Simulation summary

With r²SCAN+rVV10, we obtain for the TiC(001)/Re(0001) interface a work of separation of 3.80 J/m², a work of adhesion (at most twice the metal's surface energy) of 3.80 J/m², a contact angle of 79.3 degrees and a spacing of 1.64 Å.

Calculations on the Fm-3m BaF2(110)/F-43m GaSb(110) interface with r²SCAN+rVV10 yield a work of separation of 0.531 J/m², a shortest distance across of 1.99 Å and an interface dipole of -2.72 eV.

Calculations on the Fm-3m LaS(100)/I4/mcm CuAl2(110) interface with r²SCAN+rVV10 yield a work of separation of 1.68 J/m², a shortest distance across of 2.49 Å and a contact potential of -2.41 eV.

With r²SCAN+rVV10, we obtain for the Fm-3m LiCl(100)/P63mc CdSe(11-20) interface a work of separation of 0.225 J/m², a shortest distance across of 2.86 Å and an interface dipole of 0.0605 eV.

With r²SCAN+rVV10, we obtain for P42/mnm GeO2(100) on Fd-3m Si(100), fit 2 a work of separation of 1.33 J/m², a shortest distance across of 1.64 Å and an interface dipole of 0.993 eV.

Calculations on the P63/mmc Mg(0001)/Pm-3m SrHg(110) interface, fit 2 with r²SCAN+rVV10 yield a work of separation of 1.26 J/m², a shortest distance across of 2.94 Å and a contact potential of 1.02 eV.

Calculations on the Fm-3m LiF(100)/Pnma CaSnO3(010) interface with r²SCAN+rVV10 yield a work of separation of 1.07 J/m², a shortest distance across of 1.95 Å and an interface dipole of -1.22 eV.

Calculations on Fm-3m SrF2(110) on Amm2 BaTiO3(010) with r²SCAN+rVV10 yield a work of separation of 0.874 J/m², a shortest distance across of 2.40 Å and an interface dipole of -1.42 eV.